First-principles data

MACE-MPA-0 (machine-learned potential) gives AlNi (space group P4/mmm) (remark: doubtful: the cell and its end members may not have kept one structure) a ΔH_mix from the Fm-3m end members Ni and Al of -659.3 meV atom⁻¹.